Calculated properties

* NiAs-type titanium monoselenide, antimony-on-titanium substitution, on 1 of 18 sublattice sites: OFR2 density of electronic states g(E) within roughly 0.4 eV on either side of the Fermi level 0.782 states/eV per atom
* monoclinic Ba₂MgO₃ (space group C2/c, no. 15), arsenic-on-oxygen substitution (site 1 of 4), on 1 of 12 sublattice sites: GGA-PBEsol (remark: doubtful) total spin magnetic moment of the cell 0.500 Bohr magnetons, largest atomic spin magnetic moment 0.195 Bohr magnetons
* Al2CO (space group I-42d): GGA-PBEsol conduction-band effective mass 0.37 m₀
* monoclinic V₁₆AlIn (space group C2/m, no. 12): PET-MAD-S 1.6 (machine-learned potential) formation energy per atom 0.0 eV per atom
* tetragonal CoNiCuAl₃ (space group P4mm, no. 99): HSE density of electronic states g(E) within roughly 0.4 eV on either side of the Fermi level 0.265 states/eV per atom, spin polarization near EF -23.44 %, largest atomic spin magnetic moment 1.201 Bohr magnetons
* monoclinic BaAg₆In₆ (space group C2/m, no. 12), neutral barium antisite on the indium site (site 1 of 3), vs. pure elements, 26 atoms/cell: DFT-LDA (remark: doubtful: it includes the strain energy of another functional's geometry) E_f 0.0 eV
* tetragonal CaScSe₂(100) (space group P4/nmm, no. 129), 7.9 Å thick layer: HSE WF 2.6 eV
* tetragonal NbAu₂ (space group I4/mmm, no. 139), tungsten-on-niobium substitution, on 1 of 9 sublattice sites: DFT-LDA (remark: doubtful: it includes the strain energy of another functional's geometry) substitution energy 1.1 eV